We ran TPSS on Al2As2Ga2PSb (Aem2) and found that its hole mass (harmonic mean over directions) is 0.189 m_e.
We ran LAK on Si (R-3m) (P = 10 GPa) and found that its density of states within about 0.4 eV of the Fermi level is 0.378 states/eV per atom and its enthalpy relative to the Pm-3m structure is 13.67 meV/atom.
We ran r2SCAN on the cadmium zinc oxide CdZnO2 (Cmmm) and found that its energy of formation is -1.38 eV/atom.
We ran PBEsol on Sc2InYN4 (P4/mmm) (remark: without LO-TO splitting) and found that its top optical phonon is 622 cm-1.
When the gallium aluminum phosphide GaAlP2 (Pmc21) is calculated with PBEsol, the longest distance from P to its first shell of neighbours is 2.374 Å.
We ran PBEsol on intermetallic Rh2Co4CuAl7 (Amm2) (shear strain of +3.6% between the [100] and [010] directions) and found that its mean distance to the nearest neighbour is 2.449 Å, its shortest distance from Rh to its first shell of neighbours is 2.459 Å and its longest distance from Rh to its first shell of neighbours is 2.954 Å.
When the molybdenum tantalum oxide MoTa3O8 (Cm) (P = 6 GPa) is calculated with LDA, the density of states within about 0.4 eV of the Fermi level is 0.227 states/eV per atom.
We ran GFN1-xTB (tight binding) on CGeSi2 (Cm) and found that its volume is 16.2 Å³/atom.
We ran PBEsol on the manganese cadmium selenide Mn5CdSe (P4/mmm) (under biaxial strain of +1.6% in the (001) plane, other dimensions fixed) and found that its density of states within about 0.4 eV of the Fermi level is 0.844 states/eV per atom, its largest spin moment on one atom is 3.293 μB, its energy relative to the unstrained cell is 5.378 meV/atom and its mean in-plane stress, positive in tension is 3.691 GPa.
When the strontium rhodium vanadium oxide Sr2RhVO6 (Fm-3m) is calculated with PBE+U, the net moment is 0.00 μB/atom.
When the tin tantalum titanium selenide Sn2Ta2TiSe10 (P3m1) is calculated with vdW-DF-cx, the energy of formation is -0.67 eV/atom.
We ran SevenNet-0 (machine-learned potential) on the strontium zirconium lead oxide Sr2ZrPbO6 (I4/m) and found that its lowest optical phonon at the zone centre (negative if imaginary) is -112.8 cm⁻¹.
We ran HSE06 on GeO8Pb2Si (Pm) (remark: doubtful: the step to a band edge, which was taken from another method's bands, may not hold here) and found that its theoretical smallest direct gap is 1.321 eV.
When the cadmium manganese telluride CdMnTe2 (Cm) ((001) plane strained biaxially by -1.5%) is calculated with PBEsol, the volume is 31.2 Å³/atom.
When the cadmium mercury zinc sulfide CdHgZn3S5 (R3m) ((0001) plane strained biaxially by -1.6%) is calculated with PBEsol, the hole mass (harmonic mean over directions) is 0.336 m_e, the energy relative to the unstrained cell is 4.445 meV/atom and the mean in-plane stress, positive in tension is -1.942 GPa.
We ran PBE on the lanthanum scandium tantalum oxide LaScTa2O8 (P2) (in the LaYTa2O8 lattice) (remark: doubtful) and found that its mean electron mass is 2.42 m_e.
When Li4O10Si2TiZr (P4mm) ((001) plane strained biaxially by +2.4%) is calculated with PW91+U, the mean electron mass is 2.11 m_e.
When cubic perovskite CdCsF3 ((001) plane strained biaxially by -2%) is calculated with TPSS, the theoretical band gap is 3.67 eV.
We ran PBEsol on C5NbSi4 (Imm2) and found that its energy of formation is -0.04 eV/atom.
We ran PBE on the cadmium zinc selenide CdZn2Se3 (P3m1) and found that its elastic Debye temperature is 229.4 K.
When the tungsten ruthenium oxide WRu3O8 (Pmmm) is calculated with LDA, the energy of formation is -1.72 eV/atom.
We ran SCAN on intermetallic Li3Zn (Fm-3m) and found that its volume is 16.2 Å³/atom.
When omeiite (As2Os) (under biaxial strain of +1.5% in the (010) plane, other dimensions fixed) is calculated with MACE-MPA-0 (machine-learned potential) (remark: without LO-TO splitting), the top optical phonon is 283 cm-1.
We ran SevenNet-0 (machine-learned potential) on As12CrIr2LaMn (P-1) and found that its shear modulus (Hill average) is 33.24 GPa and its Young's modulus (Hill average) is 91.10 GPa.